When LaBi (space group Fm-3m) is calculated with r²SCAN+rVV10, the mean atomic volume is 36.4 Å3/atom.